Within r2SCAN ΔSCF, a Ga self-interstitial next to a P dopant on a N site in wurtzite gallium nitride (No. 186) (charge +1, atom: N with 5 Ga at 1.99 to 2.18 Å, 2.2 Å from the defect) (remark: such values missed their lab check) is found to have an E_B(N 1s) − E_B(N 1s, perfect crystal) of 0.70 eV, an initial-state N 1s binding-energy shift with respect to the pristine crystal of 1.02 eV and a screening contribution to the N 1s binding-energy shift with respect to the pristine crystal of -0.32 eV. The reaction O-H* + AlMe2(OiPr) → O-AlMe2* + iPrOH (AlMe2(OiPr) = isopropoxodimethylaluminium) at a full inhibitor layer of bis(dimethylamino)dimethylsilane (bound by SiMe2(NMe2)2 + H* → SiC4H12N* + C2H7N; 2.1 per nm²), less one molecule per cell, on amorphous SiO2 with 4.1 OH per nm² (1.45 nm² cell, gas at 10 Pa) was studied in transition-state theory on r2SCAN+rVV10 (remark: not checked against measurements; one patch of a glass that a learned potential made; the reference layer relaxed to a lower form; the slab has a lower form; with estimated vibrations), where its k_B T² d ln k/dT for the reaction from the adsorbed state at 250 °C equals 0.81 eV, its log₁₀ of the Arrhenius prefactor for the surface reaction starting from the adsorbed state, in s⁻¹, at 250 °C equals 13.1, its log10 k_fwd (k_fwd in s⁻¹, adsorbed reactant) at 250 °C equals 5.2, its log10 of the back-reaction rate constant in s⁻¹ at 250 °C equals 5.4, its k_B T² d ln k_des/dT for the gaseous product at 250 °C equals 1.32 eV and its log10 A (s⁻¹) for desorption of the gaseous product at 250 °C equals 17.0. A vanadium dopant on an In site in cubic indium oxide (in its lowest form at each charge) was studied in HSE06 hybrid DFT (remark: not checked against measurements), where its formation energy relative to the unstrained crystal at -1.5% hydrostatic volume strain, charge +2, Fermi energy at the valence band edge equals -96 meV, its formation energy relative to the unstrained crystal at +1.5% hydrostatic volume strain, charge +2, Fermi energy at the valence band edge equals 82 meV, its ΔE_f at -2% biaxial strain in the (001) plane, lowest-energy defect orientation, q = +2, E_F = E_VBM equals -111 meV, its ΔE_f at +2% biaxial strain in the (001) plane, lowest-energy defect orientation, q = +2, E_F = E_VBM equals 91 meV, its ΔE_form (-1% strain, uniaxial stress ∥ [110], q = +2, E_F at VBM, most stable orientation) equals -33 meV and its ΔE_form (+1% strain, uniaxial stress ∥ [110], q = +2, E_F at VBM, most stable orientation) equals -16 meV. an isolated Si⁰–Mo⁰ atom pair (lowest electronic state found, head-on collision, by centre-of-mass energy) was studied in scalar-relativistic PBE0 (remark: not checked against measurements), where its distance of closest approach r_0 at E = 1000 eV equals 0.520 Å and its distance of closest approach r_0 at E = 3000 eV equals 0.3487 Å. Within DFT (PBEsol), wurtzite AlN doped with 8.33% Lu on the cation sites ((0001) film at 0% biaxial strain, one quasi-random Al44Lu4N48 cell, uniform polarization reversal through the layered hexagonal structure) (remark: the same calculation in r2SCAN+rVV10 missed its lab check; real films switch at far lower fields) is found to have an intrinsic coercive field from the maximum slope of the switching path, forward of 32.3 MV/cm and a theoretical intrinsic coercivity from the steepest slope of the polarization-reversal path, backward of 32.3 MV/cm. the gas-phase ion-pair formation e⁻ + As(tBu)Cl2 → As(tBu)Cl⁺ + Cl⁻ + e⁻ was studied in ωB97M-V//ωB97X-D3(BJ) (remark: not checked against measurements), where its thermodynamic threshold (T = 0 K) equals 7.57 eV. Within r2SCAN+rVV10, Al0.67Sc0.33N:Zn (rock salt, 18.8 cation% Zn, 6.25% of N sites vacant for charge compensation) (stress-free, one quasi-random Al23Sc16Zn9N45 cell) (remark: this method missed its lab check) is found to have a relative energy with respect to the wurtzite phase of 45.6 meV per formula unit. Within LAK ΔSCF on r2SCAN geometries, an O atom (neighbours Zn at 1.99 Å (which has 3 O), Ga at 1.99 Å (5 O), Ga at 2.05 Å (5 O), In at 2.20 Å (6 O); 2.74 Å from the defect) at an O vacancy (charge 0; the missing O was bonded to 1 Ga and 2 Zn; nearest metals Ga at 1.5 Å, Zn at 1.7 Å, Zn at 1.9 Å, Ga at 2.7 Å and Ga at 2.7 Å) in a-InGaZnO4 (cooling rate 270 K/ps) (remark: not checked against measurements; a learned potential made the glass; includes a lasting rearrangement of the glass) is found to have an O 1s core-level binding energy shift relative to the O average in the defect-free film of 0.46 eV.